AlGaAs2 (P3m1), superlattice, 2/2 stacking / GLLB-SC / electron effective mass m* 0.12 m_0